Computed values

- InKTe<sub>2</sub> [I4/mcm], neutral antisite K on the In sublattice, 32-atom cell, from the pure elements: PBE+D4 (remark: doubtful: it includes the strain energy of another functional's geometry) formation energy 1.21 eV
- ordered Cd<sub>0.75</sub>Zn<sub>0.25</sub>S [P-43m], neutral S vacancy, 32-atom cell, from the pure elements: DFT-PBEsol formation energy 2.56 eV
- stishovite (SiO2) [P42/mnm], neutral Li interstitial, 24-atom cell, Si-rich: DFT (LDA) (remark: doubtful: it includes the strain energy of another functional's geometry) formation energy 4.60 eV
- D019 Ti3Sn [P63/mmc], neutral Sn vacancy, 24-atom cell, Sn-rich: PET-MAD-S 1.6 (machine-learned potential) formation energy 3.77 eV
- ScAuGe [P63mc], neutral Ge-on-Au antisite, 36-atom cell, from the pure elements: DFT-PBE formation energy 1.88 eV
- GaTi<sub>2</sub>As<sub>3</sub> [P-6m2], neutral As vacancy (6-fold site), 24-atom cell, from the pure elements: r2SCAN+rVV10 (remark: doubtful: it includes the strain energy of another functional's geometry) formation energy 3.65 eV
- Na2MnCoAs2 [P-4m2], neutral Mn vacancy, 24-atom cell, from the pure elements: PET-OMat-S (machine-learned potential) formation energy 0.52 eV
- Ga10AlInP10As2 [P1, triclinic], neutral P monovacancy (site 6 of 10), vs. pure elements, 24 atoms/cell: DFT-PBEsol formation energy 1.91 eV
- WGeSi [Amm2], neutral Ge vacancy (next to 2 Ge, 3 Si and 5 W), 24-atom cell, from the pure elements: r2SCAN+SOC (remark: doubtful: it includes the strain energy of another functional's geometry) formation energy 1.49 eV
- Al<sub>2</sub>PdAg [Fm-3m], neutral Ag vacancy, 32-atom cell, from the pure elements: AM05 (remark: doubtful: it includes the strain energy of another functional's geometry) formation energy 0.23 eV
- TaNbN2 [P-6m2], neutral Ta vacancy, 36-atom cell, from the pure elements: DFT-PBEsol formation energy 1.75 eV
- InGaPSb [P3m1], neutral In-on-Sb antisite, 36-atom cell, from the pure elements: rSCAN (remark: doubtful: it includes the strain energy of another functional's geometry) formation energy 0.87 eV
- NbHfCN [R3m], neutral O in an interstitial position, 28-atom cell, from the pure elements: MACE-MPA-0 (machine-learned potential) formation energy 0.09 eV
- ordered ZrGe<sub>0.5</sub>Si<sub>0.5</sub>S [P-4m2], neutral Ge interstitial, 24-atom cell, from the pure elements: DFT-PBEsol formation energy 6.21 eV
- matlockite-type BaFCl, neutral Ba vacancy, 24-atom cell, from the pure elements: DFT-r2SCAN formation energy 12.53 eV
- ordered MoSSe<sub>0.5</sub>Te<sub>0.5</sub> [P3m1], neutral antisite Se on the Mo sublattice (next to 3 S and 3 Te), 24-atom cell, from the pure elements: SevenNet-l3i5 (machine-learned potential) (remark: doubtful: it includes the strain energy of another functional's geometry) formation energy 4.08 eV
- WTaS<sub>2</sub>Se<sub>2</sub> [P-6m2], neutral Ta vacancy, 24-atom cell, from the pure elements: PBE+D3(BJ) formation energy 3.66 eV
- K2TaNbO6 [P4/mmm], neutral O vacancy (next to 2 Nb), 30-atom cell, from the pure elements: DFT-PBEsol formation energy 5.35 eV
- orthorhombic NiYO<sub>3</sub> perovskite, neutral O vacancy (4-fold site), 40-atom cell, from the pure elements: DFT-PBE formation energy 2.37 eV
- zinc-blende SiGe [F-43m], neutral Si-on-Ge antisite, 32-atom cell, Si-rich: DFT-PBE (remark: doubtful) formation energy 0.01 eV
- ordered W<sub>0.5</sub>Mo<sub>0.5</sub>Ge<sub>0.75</sub>Si<sub>1.25</sub> [Pm], neutral H in an interstitial position, 24-atom cell, from the pure elements: DFT-PBE (remark: doubtful: it includes the strain energy of another functional's geometry) formation energy 1.37 eV
- MnV<sub>3</sub>Ta<sub>2</sub> [R-3m], neutral Ta vacancy, 24-atom cell, from the pure elements: DFT-r2SCAN (remark: doubtful: it includes the strain energy of another functional's geometry) formation energy 6.18 eV
- Al<sub>3</sub>Na<sub>7</sub>O<sub>8</sub> [P-1], neutral Al vacancy (site 3 of 3), 36-atom cell, from the pure elements: DFT (LDA) (remark: doubtful: it includes the strain energy of another functional's geometry) formation energy 12.57 eV
- BiLi<sub>5</sub> [R32], neutral Bi vacancy, 24-atom cell, Bi-rich: SCAN formation energy 2.68 eV
- ordered InAl<sub>0.5</sub>Ga<sub>0.5</sub>O<sub>3</sub> [R3], neutral antisite In on the Ga sublattice, 40-atom cell, from the pure elements: PBEsol+D3 (remark: doubtful: it includes the strain energy of another functional's geometry) formation energy 0.54 eV
- ordered Ge<sub>0.5</sub>Si<sub>2.5</sub>N<sub>4</sub> [R-3m], neutral N interstitial, 28-atom cell, from the pure elements: PBE+D3 (remark: doubtful: it includes the strain energy of another functional's geometry) formation energy 5.49 eV
- Sc2InN3 [Immm], neutral O interstitial, under +2.4% of biaxial strain in the (001) plane ({110} on the underlying cubic axes), 30-atom cell, from the pure elements: r2SCAN+rVV10 (remark: doubtful: it includes the strain energy of another functional's geometry) formation energy 0.30 eV
- In3GaP4 [R3m], neutral Li interstitial, 32-atom cell, from the pure elements: MACE-MPA-0 (machine-learned potential) formation energy -0.17 eV
- ordered MgGe<sub>0.5</sub>Si<sub>0.5</sub>O<sub>3</sub> [R3], neutral Ge vacancy, 40-atom cell, from the pure elements: DFT-PBEsol formation energy 10.76 eV
- ordered InSe<sub>0.75</sub>S<sub>0.25</sub> [P3m1], neutral In interstitial, 32-atom cell, from the pure elements: PBE+D4 (remark: doubtful: it includes the strain energy of another functional's geometry) formation energy 1.39 eV
- ordered Hf<sub>0.2</sub>Ti<sub>0.8</sub>N [C2/m], neutral Ti vacancy (site 2 of 2), 30-atom cell, from the pure elements: PET-OMat-S (machine-learned potential) formation energy 3.00 eV
- ordered Sc<sub>0.25</sub>Ga<sub>0.5</sub>Al<sub>0.25</sub>N [P3m1], neutral Ga vacancy (site 1 of 2), 32-atom cell, from the pure elements: DFT-PBE (remark: doubtful) formation energy 6.61 eV